We ran LAK ΔSCF on r2SCAN geometries on a Ta atom (bonded to 1 O at 2.08 Å, 5 N at 2.13 to 2.36 Å and 1 F at 2.18 Å; bonded to the added F; in the electrode's outer plane) at interstitial F (2.0 Å into the amorphous Al2O3 from the electrode's outer plane) in a stack of amorphous Al2O3 between TaN(001) electrodes with 4.8 more O per nm² (remark: atoms' shifts narrowly missed their lab check; one small model of the interface; the stack has a lower, rebuilt form) and found that its difference of the Ta 4f binding energy from that of gaseous TaF5 (the solid's counted from the Fermi level, and the gas's from the vacuum level) is -11.10 eV and its core-level Ta 4f binding-energy shift (relative to the mean line inside the electrode without the defect) is 0.55 eV.